DFT results

When W2NCl8 [P-1, triclinic] is calculated with r²SCAN+U+rVV10, the valence band effective density of states Nv at 300 K is 1.9e+20 cm⁻³, the VB1–VB2 splitting in the spin channel of the VBM is 0.92 eV and the energy separation between the spin-up and spin-down valence-band maxima is 1.01 eV.
We ran DFT (r2SCAN) on SrZn3Ti4O12 [Im-3] and found that its volume is 10.4 A^3/atom.
When La4SnGeTe2 [P2/m, monoclinic] is calculated with r²SCAN+rVV10, the La–Ge nearest-neighbor distance is 3.11 Å, the La–Sn nearest-neighbor distance is 3.19 Å and the La–Te nearest-neighbor distance is 3.28 Å.
When YMg5Ni [Cmcm] is calculated with DFT (r2SCAN), the Bader partial charge averaged over Y sites is 1.39 e, the Bader partial charge averaged over Mg sites is 0.49 e and the Bader partial charge averaged over Ni sites is -3.82 e.
We ran r²SCAN + SOC on ZrPO4 [Cm, monoclinic] and found that its spin splitting ΔEVB is 1 meV, its SOC-induced conduction-band spin splitting is 3 meV and its k-linear conduction-band spin-splitting coefficient is 0.08 eV Å.
We ran r²SCAN+rVV10 on C3H8INO2 [P21/c, monoclinic] and found that its energy above the convex hull is 115 meV atom⁻¹, its atomization energy per atom is 4.10 eV/atom, its density is 2.10 g/cm^3 and its formation enthalpy with spin-orbit coupling is -0.510 eV/atom.
When C4H6ClN3Zn [P21/c, monoclinic] is calculated with r²SCAN+rVV10, the hydrostatic pressure coefficient of the energy gap is 35.4 meV/GPa, the theoretical band-gap deformation potential dE_g/d ln V is -0.67 eV, the theoretical volume deformation potential of the minimum direct band gap is -0.67 eV and the modulus of hydrostatic compression is 19.0 GPa.
We ran DFT (r2SCAN) on SrPdZn2Ge [Imm2, orthorhombic] and found that its lightness in the CIE L*a*b* color space is 81, its redness (a*) is -2, its colour coordinate b* is 1 and its C* value in CIELAB color space is 3.
When LaVN2 [C2] is calculated with DFT (r2SCAN), the elastic stiffness constant C11 is 214 GPa, the elastic stiffness constant C12 is 95.2 GPa, the elastic stiffness constant C13 is 90.5 GPa, the elastic stiffness constant C22 is 192 GPa, the elastic stiffness constant C23 is 102 GPa and the elastic stiffness constant C33 is 246 GPa.
When SrCaFeSnO6 [F-43m, cubic] is calculated with r²SCAN+U, the reflectance dip wavelength is 580 nm and the minimum reflectance of the dip is 5 %.
When MgMn4P2 [Cmmm, orthorhombic] is calculated with DFT (r2SCAN), the electronic density of states at the Fermi level N(EF) is 0.28 per eV per atom.
When K2TlGdI6 [C2, monoclinic] is calculated with r²SCAN+rVV10, the Bader partial charge averaged over K sites is 0.83 e, the Bader partial charge averaged over Tl sites is 0.60 e, the Bader partial charge averaged over Gd sites is 1.89 e and the Bader partial charge averaged over I sites is -0.69 e.
When GeNbTe [P4/nmm, tetragonal] is calculated with r²SCAN+rVV10, the real permittivity ε′ at 633 nm is 16 and the imaginary part of the relative permittivity at 633 nm is 11.
We ran DFT (r2SCAN) on Ti3V2B6 [Cmmm, orthorhombic] and found that its theoretical bandgap energy is 0.00 eV.
When CrFeAs [P-62m] is calculated with DFT (r2SCAN), the absorptive part of the interband relative permittivity at 0.5 eV is 35, the absorptive part of the interband relative permittivity at 0.75 eV is 24, the absorptive part of the interband relative permittivity at 1 eV is 19, the absorptive part of the interband relative permittivity at 1.25 eV is 19, the absorptive part of the interband relative permittivity at 1.5 eV is 21 and the absorptive part of the interband relative permittivity at 2 eV is 16.
When W8Fe [I4/mmm] is calculated with DFT (r2SCAN), the W-5d N(EF) per eV per W atom is 0.26 and the Fe-3d N(EF) per eV per Fe atom is 0.23.
When Y3Rh2PdSn3 [P-62m, hexagonal] is calculated with DFT (r2SCAN), the ħω_p (intraband, unscreened) is 3.51 eV, the lowest of the three principal unscreened plasma energies is 2.59 eV, the energy of the lowest plasmon mode is 14.17 eV, the total solar absorptance of an opaque surface is 48 %, the luminous transmittance T_lum for a 10 nm thin film is 25 % and the width of the hyperbolic frequency range is 0.00 eV.
We ran DFT (r2SCAN) on Zn4Se3S [R3m, rhombohedral] and found that its conduction-band density-of-states effective mass is 0.15 m_0, its 300 K effective density of conduction-band states NC is 1.4e+18 cm⁻³, its energy of the next conduction band above the lowest one is 1.01 eV, its effective mass of a hole (m*h) is 0.73 m_0, its mdh* is 1.6 m_0 and its valence band effective density of states Nv at 300 K is 5e+19 cm⁻³.
When C10H10Br4Cl2N2O2U [P-1, triclinic] is calculated with r²SCAN+rVV10, the Vzz at the O nucleus is 0.24 ×10²¹ V/m², the EFG asymmetry parameter η at the O site is 0.20, the absolute value of the nuclear quadrupole coupling constant of oxygen is 0.148 MHz, the highest NQR transition frequency for O is 0.044 MHz, the Vzz at the Cl nucleus is 35.7 ×10²¹ V/m² and the EFG asymmetry parameter η at the Cl site is 0.26.
We ran DFT (r2SCAN) on Y6Se3S2 [C2/m, monoclinic] and found that its 450 nm reflectance is 37 %, its 550 nm reflectance is 54 %, its 633 nm reflectance is 63 % and its 650 nm reflectance is 63 %.
When KNpVCl6 [P-31c, trigonal] is calculated with hybrid DFT (HSE06), the theoretical bandgap energy is 3.77 eV.
When Ca2PdIn6 [P-3m1] is calculated with DFT (r2SCAN), the absolute value of the nuclear quadrupole coupling constant of indium is 86.1 MHz and the highest NQR transition frequency for In is 13.8 MHz.
We ran DFT (r2SCAN) on LaPd3Al2 [P6/mmm, hexagonal] and found that its real permittivity ε′ at 633 nm is -5.1 and its imaginary part of the relative permittivity at 633 nm is 12.
We ran DFT (r2SCAN) on CaFeRuGe2 [I-4m2, tetragonal] and found that its relative change in magnetic moment per unit volumetric strain, (dM/M)/(dV/V) is 0.50 and its modulus of hydrostatic compression is 106 GPa.